KSbO3/KTaxSb1−xO3 (x = 0.5) heterojunction (substrate: SrTiO3(001)) | a dielectric-dependent hybrid+SOC | valence-band offset (KSbO3 minus KTa0.5Sb0.5O3) 0.192 eV | calculated Eg(KSbO3) 1.436 eV | calculated Eg(KTa0.5Sb0.5O3) 5.484 eV
AgNbO3/CaZrO3 on CaZrO3(001) | a dielectric-dependent hybrid+SOC | valence-band offset (AgNbO3 minus CaZrO3) 1.309 eV | calculated Eg(AgNbO3) 2.230 eV | calculated Eg(CaZrO3) 6.155 eV
ZnSe/In0.25Ga0.75P on Ge(110) | HSE06+SOC | valence-band offset (ZnSe minus In0.25Ga0.75P) -0.525 eV | calculated Eg(ZnSe) 2.319 eV | calculated Eg(In0.25Ga0.75P) 1.904 eV
KTaxSb1−xO3 (x = 0.5)/PbTiO3 heterojunction (substrate: KTa0.5Sb0.5O3(001)) | a dielectric-dependent hybrid+SOC | valence-band offset (KTa0.5Sb0.5O3 minus PbTiO3) -1.584 eV | calculated Eg(KTa0.5Sb0.5O3) 5.050 eV | calculated Eg(PbTiO3) 2.387 eV
KxAg1−xTaO3 (x = 0.5)/NaNbO3 heterojunction (substrate: K0.5Ag0.5TaO3(001)) | a dielectric-dependent hybrid+SOC | valence-band offset (K0.5Ag0.5TaO3 minus NaNbO3) 0.120 eV | calculated Eg(K0.5Ag0.5TaO3) 3.584 eV | calculated Eg(NaNbO3) 3.269 eV
AlxGa1−xN (x = 0.0625)/AlxGa1−xN (x = 0.5625) heterojunction (substrate: GaN(0001)) | HSE06+SOC (remark: this method failed a lab check: barrier for holes) | valence-band offset (Al0.0625Ga0.9375N minus Al0.5625Ga0.4375N) 0.289 eV
Hg0.375Cd0.625S0.6875Te0.3125/In0.25Al0.75P0.25Sb0.75 heterojunction (substrate: InAs(110)) | HSE06+SOC | valence-band offset (Hg0.375Cd0.625S0.6875Te0.3125 minus In0.25Al0.75P0.25Sb0.75) -0.615 eV | calculated Eg(Hg0.375Cd0.625S0.6875Te0.3125) 0.735 eV | calculated Eg(In0.25Al0.75P0.25Sb0.75) 1.413 eV
LaAl0.25Sc0.75O3/AgTaO3 on AgTaO3(001) | a dielectric-dependent hybrid+SOC | valence-band offset (LaAl0.25Sc0.75O3 minus AgTaO3) -0.556 eV | calculated Eg(LaAl0.25Sc0.75O3) 6.292 eV | calculated Eg(AgTaO3) 3.324 eV
NaNbO3/PbHfO3 heterojunction (substrate: KNbO3(001)) | a dielectric-dependent hybrid+SOC | valence-band offset (NaNbO3 minus PbHfO3) -0.586 eV | calculated Eg(NaNbO3) 3.134 eV | calculated Eg(PbHfO3) 3.058 eV
NaTa0.75Sb0.25O3/KTa0.75Sb0.25O3 on KTa0.75Sb0.25O3(001) | a dielectric-dependent hybrid+SOC | valence-band offset (NaTa0.75Sb0.25O3 minus KTa0.75Sb0.25O3) 0.066 eV | calculated Eg(NaTa0.75Sb0.25O3) 4.296 eV | calculated Eg(KTa0.75Sb0.25O3) 4.124 eV
Sr0.5Pb0.5SnO3/SrSnO3 on Sr0.5Pb0.5SnO3(001) | a dielectric-dependent hybrid+SOC | valence-band offset (Sr0.5Pb0.5SnO3 minus SrSnO3) 1.061 eV | calculated Eg(Sr0.5Pb0.5SnO3) 3.290 eV | calculated Eg(SrSnO3) 4.224 eV
β-(AlxGa1−x)2O3 (x = 0.25)/β-Al1.25In0.25Ga0.5O3 heterojunction (substrate: β-Al1.25In0.25Ga0.5O3(−201)) | a dielectric-dependent hybrid+SOC (remark: this method failed a lab check: barrier for holes) | valence-band offset (β-Al0.5Ga1.5O3 minus β-Al1.25In0.25Ga0.5O3) 0.058 eV
β-AlxIn1−xGaO3 (x = 0.5)/β-(InxGa1−x)2O3 (x = 0.25) heterojunction (substrate: β-In0.5Ga1.5O3(001)) | a dielectric-dependent hybrid+SOC (remark: this method failed a lab check: barrier for holes) | valence-band offset (β-Al0.5In0.5GaO3 minus β-In0.5Ga1.5O3) 0.128 eV
YScxIn1−xO3 (x = 0.75)/LaScO3 heterojunction (substrate: KTaO3(001)) | a dielectric-dependent hybrid+SOC | valence-band offset (YSc0.75In0.25O3 minus LaScO3) -0.073 eV | calculated Eg(YSc0.75In0.25O3) 6.595 eV | calculated Eg(LaScO3) 6.200 eV
CaHfO3/LaScO3 on CaHfO3(001) | a dielectric-dependent hybrid+SOC | valence-band offset (CaHfO3 minus LaScO3) -0.510 eV | calculated Eg(CaHfO3) 6.698 eV | calculated Eg(LaScO3) 6.201 eV
β-(InxGa1−x)2O3 (x = 0.125)/β-Al0.75In0.5Ga0.75O3 heterojunction (substrate: β-Al0.75In0.5Ga0.75O3(001)) | a dielectric-dependent hybrid+SOC (remark: this method failed a lab check: barrier for holes) | valence-band offset (β-In0.25Ga1.75O3 minus β-Al0.75In0.5Ga0.75O3) -0.060 eV
In0.1875Al0.0625Ga0.75N/GaN on GaN(0001) | HSE06+SOC (remark: this method failed a lab check: barrier for holes) | valence-band offset (In0.1875Al0.0625Ga0.75N minus GaN) 0.152 eV
SrSnO3/BaZrxTi1−xO3 (x = 0.75) heterojunction (substrate: LaInO3(001)) | a dielectric-dependent hybrid+SOC | valence-band offset (SrSnO3 minus BaZr0.75Ti0.25O3) -0.386 eV | calculated Eg(SrSnO3) 3.935 eV | calculated Eg(BaZr0.75Ti0.25O3) 4.298 eV
Ge/AlAs0.4375P0.5Sb0.0625 heterojunction (substrate: Ge(110)) | HSE06+SOC | valence-band offset (Ge minus AlAs0.4375P0.5Sb0.0625) 1.258 eV | calculated Eg(Ge) 0.716 eV | calculated Eg(AlAs0.4375P0.5Sb0.0625) 1.853 eV
β-Al0.5In0.25Ga1.25O3/β-Al1.25In0.5Ga0.25O3 heterojunction (substrate: β-Al1.25In0.5Ga0.25O3(−201)) | a dielectric-dependent hybrid+SOC (remark: this method failed a lab check: barrier for holes) | valence-band offset (β-Al0.5In0.25Ga1.25O3 minus β-Al1.25In0.5Ga0.25O3) 0.072 eV
KNbO3/LaxY1−xInO3 (x = 0.5) heterojunction (substrate: La0.5Y0.5InO3(001)) | a dielectric-dependent hybrid+SOC | valence-band offset (KNbO3 minus La0.5Y0.5InO3) 0.225 eV | calculated Eg(KNbO3) 2.750 eV | calculated Eg(La0.5Y0.5InO3) 4.759 eV
Ge/Zn0.3125Cd0.6875S on Ge(110) | HSE06+SOC | valence-band offset (Ge minus Zn0.3125Cd0.6875S) 1.964 eV | calculated Eg(Ge) 0.716 eV | calculated Eg(Zn0.3125Cd0.6875S) 2.363 eV
CaSnO3/KNbO3 heterojunction (substrate: CaSnO3(001)) | a dielectric-dependent hybrid+SOC | valence-band offset (CaSnO3 minus KNbO3) -0.772 eV | calculated Eg(CaSnO3) 4.986 eV | calculated Eg(KNbO3) 2.936 eV
LaScO3/CaZrO3 on LaScO3(001) | a dielectric-dependent hybrid+SOC | valence-band offset (LaScO3 minus CaZrO3) 0.505 eV | calculated Eg(LaScO3) 6.168 eV | calculated Eg(CaZrO3) 6.090 eV
Al0.125Ga0.875N/GaN on ZnO(0001) | HSE06+SOC (remark: this method failed a lab check: barrier for holes) | valence-band offset (Al0.125Ga0.875N minus GaN) -0.073 eV
GaAs0.8125Sb0.1875/ZnS0.25Se0.4375Te0.3125 on GaAs(110) | HSE06+SOC | valence-band offset (GaAs0.8125Sb0.1875 minus ZnS0.25Se0.4375Te0.3125) 0.794 eV | calculated Eg(GaAs0.8125Sb0.1875) 1.042 eV | calculated Eg(ZnS0.25Se0.4375Te0.3125) 1.904 eV
β-Al1.25In0.25Ga0.5O3/β-AlGaO3 heterojunction (substrate: β-Ga2O3(−201)) | a dielectric-dependent hybrid+SOC (remark: this method failed a lab check: barrier for holes) | valence-band offset (β-Al1.25In0.25Ga0.5O3 minus β-AlGaO3) 0.066 eV
KNbO3/KTaO3 heterojunction (substrate: SrSnO3(001)) | a dielectric-dependent hybrid+SOC | valence-band offset (KNbO3 minus KTaO3) 0.216 eV | calculated Eg(KNbO3) 2.796 eV | calculated Eg(KTaO3) 3.658 eV
LaInO3/LaScO3 on LaScO3(001) | a dielectric-dependent hybrid+SOC | valence-band offset (LaInO3 minus LaScO3) 0.193 eV | calculated Eg(LaInO3) 4.882 eV | calculated Eg(LaScO3) 6.168 eV
KNbO3/BaZrxGe1−xO3 (x = 0.5) heterojunction (substrate: KNbO3(001)) | a dielectric-dependent hybrid+SOC | valence-band offset (KNbO3 minus BaZr0.5Ge0.5O3) 0.250 eV | calculated Eg(KNbO3) 2.889 eV | calculated Eg(BaZr0.5Ge0.5O3) 6.148 eV
β-Al0.75In0.5Ga0.75O3/β-Al0.75Ga1.25O3 on β-Al1.25In0.5Ga0.25O3(010) | a dielectric-dependent hybrid+SOC (remark: this method failed a lab check: barrier for holes) | valence-band offset (β-Al0.75In0.5Ga0.75O3 minus β-Al0.75Ga1.25O3) -0.005 eV
LaGaO3/LaAl0.25Sc0.75O3 on LaGaO3(001) | a dielectric-dependent hybrid+SOC | valence-band offset (LaGaO3 minus LaAl0.25Sc0.75O3) -0.177 eV | calculated Eg(LaGaO3) 5.822 eV | calculated Eg(LaAl0.25Sc0.75O3) 6.283 eV